Calculated properties

Formula & Symmetry & Case & Functional & Result & lab value \\
\hline
trigonal Pt2LaCaSb2 & P-3m1, no. 164 & - & DFT (r2SCAN) & E_form -1.19 eV atom⁻¹ & - \\
tetragonal InSr2I4Br & I4/mcm, no. 140 & - & r2SCAN+rVV10 & net magnetic moment μ 0.00 μB per atom & - \\
orthorhombic BiCd2O6As & Cmc21, no. 36 & - & DFT (r2SCAN) & crystal density 7.09 g cm⁻³; energy above the lowest-energy combination of other phases -26 meV/atom; E_coh per atom 3.84 eV atom⁻¹ & - \\
rhombohedral In2CaP2 & R-3m, no. 166 & - & DFT (r2SCAN) & crystal density 4.44 g cm⁻³; energy above the lowest-energy combination of other phases -66 meV/atom & - \\
orthorhombic Al9Ir3La2 & Cmcm, no. 63 & - & DFT (r2SCAN) & crystal density 7.48 g cm⁻³; energy above the lowest-energy combination of other phases -81 meV/atom; E_coh per atom 5.29 eV atom⁻¹; DOS at the Fermi level 0.36 per eV per atom & - \\
tetragonal SnPd5As & P4/mmm, no. 123 & - & DFT (r2SCAN) & E_form -0.48 eV atom⁻¹ & - \\
tetragonal FeTl2IF4 & P4/mmm, no. 123 & - & DFT (r2SCAN) & E_form -1.99 eV atom⁻¹ & - \\
Ti3Fe3BP2 & P-62m & - & DFT (r2SCAN) & volume 11.8 Å3/atom & - \\
hexagonal CsSb4O6I & P6/mmm, no. 191 & - & rev-vdW-DF2 & calculated minimum direct band gap 2.63 eV & - \\
PdAu2 & I4/mmm & - & isotropic Eliashberg theory in r2SCAN & superconducting critical temperature Tc (isotropic Migdal–Eliashberg, r2SCAN) 0.0 K & - \\
tetragonal NiCaC2 & P4/mmm, no. 123 & - & hybrid DFT (HSE06) & calculated band gap Eg 0.00 eV & - \\
KI & Fm-3m & (311) surface & r2SCAN+rVV10 & E_surf 0.28 J m-2 & KI (Fm-3m): surface energy = 0.139 J/m² ((001) face, extrapolated to 0 K, cleavage or contact angle) \\